CoNi3Be4 in Im-3m (spin-orbit: if heavy) was studied in r2SCAN, where its lowest principal value of ρ_e-ph at 300 K from r2SCAN with any correction for spin-orbit interaction equals 3.67 μΩ-cm, its r2SCAN electrical resistivity anisotropy ratio (max/min, including any SOC correction) equals 1.00, its phonon-limited resistivity at 77 K from the Ziman formula (r2SCAN, including any spin-orbit correction) equals 0.24 μΩ-cm, its relative increase in electron-phonon resistivity with temperature at 300 K in r²SCAN (spin-orbit correction included, if any) equals 0.456 % per K, its electron Drude lifetime τ_D at T = 300 K from r2SCAN, with spin–orbit correction if any equals 50.0 fs and its ħω_p (r2SCAN, incl. any SOC correction) equals 5.17 eV.